Calculations on C16H16N2S4 (space group P-1) (at 2 GPa) with r2SCAN+D3(BJ)-ATM yield a volume per atom of 9.4 A^3/atom.